Calculated properties

| Crystal | Symmetry | System | Functional | Remark | Result |
|---|---|---|---|---|---|
| orthorhombic CaTi2O5 | Pmmn | under an applied pressure of 15 GPa | PBE | - | maximum first-shell bond length around titanium 2.025 Å; change in cell volume -19.34 % |
| orthorhombic TiTaNbRu3 | Amm2 | ε_biax = -1.2% in the (010) plane | r2SCAN | - | maximum first-shell bond length around titanium 2.701 Å; perpendicular strain ε⊥ along the (010) normal 1.206 % |
| Pb3HfZrTiO9 | P3m1 | +1% biaxial strain in the (0001) plane | r2SCAN | doubtful | maximum first-shell bond length around titanium 2.090 Å |
| orthorhombic HfTi2Si3 | Cmmm | - | PBEsol | - | maximum first-shell bond length around titanium 2.840 Å |
| CaPbZrTiO6 | Pm | +2% biaxial strain in the (010) plane | PBEsol | - | maximum first-shell bond length around titanium 2.040 Å; perpendicular strain ε⊥ along the (010) normal -1.544 % |
| orthorhombic SrCaTiMnO6 | Pmmm | - | PBEsol | - | maximum first-shell bond length around titanium 1.930 Å |
| TiSi2O6 | C222 | - | PBE | - | maximum first-shell bond length around titanium 1.814 Å |
| monoclinic Hf4Ti3N7 | C2/m | under uniaxial strain of +1% in the [010] direction | r2SCAN | - | maximum first-shell bond length around titanium 2.280 Å; mean strain normal to the load axis -0.250 % |